Calculated properties

reaction MoHCp(CO)3* + O* → MoHCp(CO)2* + CO2* on Mo(110) precovered with 11.4 O per nm², A = 1.75 nm² by rev-vdW-DF2 (remark: the layer has a lower arrangement that the search missed; the barrier may be far too high, as the path may not begin at the reactant's lowest pose; the layer rearranges into a higher form than its reference, and a lower one may exist) → breaking Mo-C bond distance at the TS 2.93 Å, C···O distance in the TS geometry (bond making) 1.24 Å, abs(ν_imag) at the TS, rigid slab 246 cm⁻¹, Q_ads^TS (Bader, net) -0.84 e, ΔE_ZPE‡ for the forward reaction 0.04 eV
a-InGaZnO (In:Ga:Zn = 1:1:2), O atom (neighbours Zn at 1.90 Å (which has 4 O), Zn at 2.02 Å (4 O), In at 2.11 Å (6 O), In at 2.20 Å (6 O)), defect-free, melt-quenched sample 7, broadened by 1 eV, energy scale aligned to the experimental peak of ZnO by r²SCAN with half a core hole (remark: such values missed their lab check; a learned potential made the glass) → O K-edge absorption onset at a cross section of 0.25 Mb 532.07 eV, O K-edge XAS centroid (528–548 eV) 538.81 eV, location of the 1st of 2 maxima in the O K-edge absorption cross-section 534.5 eV, O K-edge absorption peak energy (2nd of 2 peaks) 538.4 eV